Calculated properties

When the gas-phase protolysis SiH2ClCH3 + H2 → SiH3Cl + CH4 is calculated with CCSD(T)//ωB97X-D3(BJ) (remark: the same calculation in ωB97M-V missed its lab check on activation energies), the activation enthalpy at 298 K (from separated reactants, singlet path) is 285.4 kJ/mol.
When the gas-phase oxidative-addition pathway from Rh(CH2CHCH2)(CO)2 + HBr to RhH(CH2CHCH2)Br(CO)2 is calculated with CCSD(T)//ωB97X-D3(BJ) (remark: the same calculation in ωB97M-V missed its lab check on activation energies; its basis overbinds saddles with such heavy atoms, so the barrier is probably too low), the activation enthalpy at 298 K (from separated reactants, singlet path) is 36.6 kJ/mol.
We ran PW6B95-D3(BJ)//ωB97X-D3(BJ) on the gas-phase formation of GeCl3OOH and HCl from GeCl4 and H2O2 by protonolysis (remark: the same calculation in ωB97M-V missed its lab check on activation energies) and found that its activation enthalpy at 298 K (from separated reactants, singlet path) is 94.3 kJ/mol.
We ran PBE0-D3(BJ)//ωB97X-D3(BJ) on the gas-phase reaction Ir(EtCp)(CO)2 + NH2 → Ir(cyclo[C(CHCH3)CHCHCHCH])(CO)2 + NH3 (remark: the same calculation in ωB97M-V missed its lab check on activation energies) and found that its activation enthalpy at 298 K (from separated reactants, doublet path) is 1.9 kJ/mol.
When the gas-phase reaction of VCl4 with CH3CH(CH3)OH to form V(CH3CH(CH3)O)Cl3 by proton transfer and HCl elimination is calculated with PBE0-D3(BJ)//ωB97X-D3(BJ) (remark: the same calculation in ωB97M-V missed its lab check on activation energies), the activation enthalpy at 298 K (from separated reactants, doublet path) is -0.5 kJ/mol.
We ran PBE0-D3(BJ)//ωB97X-D3(BJ) on the gas-phase reaction of (η5-C5H5)Ni(NO) with CH3OH to form Ni(CH3O)(NO) and C5H6 (remark: the same calculation in ωB97M-V missed its lab check on activation energies; the saddle lies below the separated products; spin-contaminated) and found that its activation enthalpy at 298 K (from separated reactants, singlet path) is 95.6 kJ/mol.
We ran ωB97M-V//ωB97X-D3(BJ) on the gas-phase formation of BI(CH3)2 and CH4 from B(CH3)3 and HI by protonolysis (remark: this method missed its lab check on activation energies) and found that its activation enthalpy at 298 K (from separated reactants, singlet path) is 71.7 kJ/mol.
When the gas-phase oxidative addition PtCl2(CO)2 + Cl2 → PtCl4(CO)2 is calculated with r2SCAN-D4//ωB97X-D3(BJ) (remark: the same calculation in ωB97M-V missed its lab check on activation energies; spin-contaminated), the activation enthalpy at 298 K (from separated reactants, singlet path) is 176.5 kJ/mol.